Simulation summary

Task: estimate the r²SCAN+rVV10 result for C10H14CoN8O2 (space group C2/m).
Answer: n(Co 3d) per atom summed over filled states 7.2, centroid of the occupied Co 3d PDOS (E_VBM = 0) -1.96 eV, n(C 2p) per atom summed over filled states 2.4, centroid of the occupied C 2p PDOS (E_VBM = 0) -6.14 eV, n(O 2p) per atom summed over filled states 4.7 and centroid of the occupied O 2p PDOS (E_VBM = 0) -4.75 eV

Task: estimate the r2SCAN result for Ti5Mo4Pd (space group P4/mmm).
Answer: mean atomic volume 15.7 Å³/atom

Task: estimate the r²SCAN+rVV10 result for TlHoTe2 (space group R-3m).
Answer: main component Vzz of the EFG tensor at Tl -3.42 ×10²¹ V/m², thallium electric field gradient (EFG) asymmetry parameter 0.00, main component Vzz of the EFG tensor at Te 3.54 ×10²¹ V/m² and tellurium electric field gradient (EFG) asymmetry parameter 0.00

Task: estimate the r²SCAN+rVV10 result for Ba2Sr3CaS6 (space group C2/m).
Answer: CBM effective mass 0.44 m0

Q: What does r²SCAN+rVV10 give for C13H23BN2 (space group P21)?
A: The mean atomic volume is 7.4 Å³/atom.

Q: What does r²SCAN+rVV10 give for RbBaPaS4 (space group I4mm)?
A: The heat of formation is -1.98 eV/atom.

Task: estimate the r2SCAN result for Ti2Ge (space group Pnma).
Answer: plasma frequency 2.10 eV, rms electron group velocity at EF 2.42 ×10⁵ m/s, ρ0λ product 28.5 ×10⁻¹⁶ Ω m², minimum unscreened plasma frequency 1.37 eV, maximum plasma frequency 3.03 eV and electrical resistivity times electron mean free path (ρ·λ) for transport along the best axis 14.2 ×10⁻¹⁶ Ω m²

Q: What does r2SCAN give for GaPSeS3 (space group P1)?
A: The CBM effective mass is 0.97 m0.